First-principles data

- Sr4Pd2Bi5 (P2/m): r2SCAN+rVV10 calculated energy gap 0.0 eV
- NiFeTe3 (P-6c2): HSE06 calculated energy gap 0.0 eV
- Pb2Pa2S7 (Imm2): HSE06 calculated energy gap 1.4 eV
- La2CuScTe5 (Cmc21): HSE06 calculated energy gap 0.7 eV